Calculated properties

r2SCAN+U gives Sr4CuFe3O12 in P4/mmm, no. 123 a net moment of 0.53 μB/atom. r2SCAN predicts that CuCdAlS3 in Cm, no. 8 has a net moment of 0.00 μB/atom. r2SCAN+rVV10 predicts that K2In7Bi in P-4m2, no. 115 has a net moment of 0.00 μB/atom. r2SCAN gives Nb3AlN in Cmcm, no. 63 a net moment of 0.00 μB/atom. r2SCAN+rVV10 predicts that Gd7Pt2Te2 in Imm2 (remark: the magnetic order is undecided) has a net moment of 0.00 μB/atom. HSE06 predicts that beta-calcium nitride has a net moment of 0.00 μB/atom. r2SCAN predicts that Cu3Co9O16 in C222 (remark: the magnetic order is undecided) has a net moment of 0.00 μB/atom. r2SCAN gives YZrF7 in P2_1, no. 4 a net moment of 0.00 μB/atom. r2SCAN predicts that Zr3AgN in Pm-3m, no. 221 has a net moment of 0.00 μB/atom. r2SCAN+U gives Sc11CrW12O48 in P2/m, no. 10 a net moment of 0.00 μB/atom. r2SCAN predicts that Tb3Mn2C6 in P6_3/m, no. 176 (remark: 4f moments left out) has a net moment of 0.26 μB/atom. r2SCAN predicts that AcHf4N6 in Cmcm, no. 63 has a net moment of 0.00 μB/atom. r2SCANh predicts that Ag16Ga7Al8SbS32 in I-4, no. 82 has a net moment of 0.00 μB/atom. r2SCAN gives TmPt in Pnma, no. 62 (remark: 4f moments left out) a net moment of 0.00 μB/atom. r2SCAN gives NaNiC2 in Amm2, no. 38 a net moment of 0.00 μB/atom. r2SCAN+U gives triclinic CuWO4 in P-1 a net moment of 0.00 μB/atom. r2SCANh predicts that Ti7GeO16 in P1, no. 1 has a net moment of 0.00 μB/atom. r2SCAN+rVV10 gives CoB12S11O54 in P1, no. 1 (remark: the magnetic order is undecided) a net moment of 0.01 μB/atom. r2SCAN predicts that V6SiC4 in P6_3/mmc, no. 194 has a net moment of 0.00 μB/atom. r2SCAN+rVV10 gives zabuyelite (lithium carbonate) in C2/c, no. 15 a net moment of 0.00 μB/atom. PBEsol predicts that Ti7Te in Fm-3m, no. 225 has a net moment of 0.00 μB/atom. r2SCAN gives LiPr2Zn16 in R3m, no. 160 (remark: 4f moments left out) a net moment of 0.00 μB/atom. r2SCAN+rVV10 gives SrErF5 in C2/c, no. 15 (remark: 4f moments left out) a net moment of 0.00 μB/atom. r2SCAN gives V32N3 in P2/m, no. 10 a net moment of 0.00 μB/atom.